Computed values

With PBEsol ΔSCF on r²SCAN geometries, we obtain for the Au–H complex (Au_Si–H_i) in diamond cubic Si (charge -2, atom: Au with 1 H at 1.62 Å and 4 Si at 2.37 to 2.40 Å, part of the defect) (remark: such values missed their lab check, which had only other elements; the reference defect: the ground state's spin is unsure; one k-point can split like atoms by about 0.3 eV; the frozen core may make Au's shifts too large; less sure, as charge may have moved towards the hole) an Au 4f BE shift referenced to the gold-on-silicon defect with charge -1 of 0.07 eV.